Computed values

LaAg$_2$Zn (No. 63) by r2SCAN -> volume-normalized absorption cross section of a small nanosphere in water (400–700 nm) 33 μm²/μm³, volume-normalized absorption cross section of a small nanosphere in water (700–1350 nm) 4.2 μm²/μm³
Sc$_5$As$_4$S (No. 71) by r2SCAN -> volume-normalized absorption cross section of a small nanosphere in water (400–700 nm) 12 μm²/μm³, volume-normalized absorption cross section of a small nanosphere in water (700–1350 nm) 5.7 μm²/μm³
La$_2$Y$_2$Rh$_3$ (No. 199) by r2SCAN -> volume-normalized absorption cross section of a small nanosphere in water (400–700 nm) 12 μm²/μm³, volume-normalized absorption cross section of a small nanosphere in water (700–1350 nm) 4.8 μm²/μm³
Tl$_2$SbSe$_3$ (No. 12) by r2SCAN+rVV10 -> volume-normalized absorption cross section of a small nanosphere in water (400–700 nm) 7.8 μm²/μm³, volume-normalized absorption cross section of a small nanosphere in water (700–1350 nm) 3.1 μm²/μm³
SrTiTaIr2 (I-4m2) by r2SCAN -> volume-normalized absorption cross section of a small nanosphere in water (400–700 nm) 14 μm²/μm³, volume-normalized absorption cross section of a small nanosphere in water (700–1350 nm) 7.6 μm²/μm³
Y$_2$Mg$_3$Rh$_2$ (No. 12) by r2SCAN -> volume-normalized absorption cross section of a small nanosphere in water (400–700 nm) 19 μm²/μm³, volume-normalized absorption cross section of a small nanosphere in water (700–1350 nm) 6.0 μm²/μm³
Nb5ZnB2 (I4/mcm, No. 140) by r2SCAN -> volume-normalized absorption cross section of a small nanosphere in water (400–700 nm) 12 μm²/μm³, volume-normalized absorption cross section of a small nanosphere in water (700–1350 nm) 4.5 μm²/μm³
Ni3Te2 (Ibam) by r2SCAN -> volume-normalized absorption cross section of a small nanosphere in water (400–700 nm) 21 μm²/μm³, volume-normalized absorption cross section of a small nanosphere in water (700–1350 nm) 5.1 μm²/μm³
Sr3Pt7Sn2 (R-3m) by r2SCAN -> volume-normalized absorption cross section of a small nanosphere in water (400–700 nm) 21 μm²/μm³, volume-normalized absorption cross section of a small nanosphere in water (700–1350 nm) 4.1 μm²/μm³
Ca$_3$AuSn$_3$Ge$_2$ (No. 189) by r2SCAN -> volume-normalized absorption cross section of a small nanosphere in water (400–700 nm) 14 μm²/μm³, volume-normalized absorption cross section of a small nanosphere in water (700–1350 nm) 6.0 μm²/μm³
Ir$_{12}$In$_2$Si$_7$ (No. 174) by r2SCAN -> volume-normalized absorption cross section of a small nanosphere in water (400–700 nm) 11 μm²/μm³, volume-normalized absorption cross section of a small nanosphere in water (700–1350 nm) 3.9 μm²/μm³
La$_6$SnSe$_5$ (No. 12) by r2SCAN+rVV10 -> volume-normalized absorption cross section of a small nanosphere in water (400–700 nm) 21 μm²/μm³, volume-normalized absorption cross section of a small nanosphere in water (700–1350 nm) 18 μm²/μm³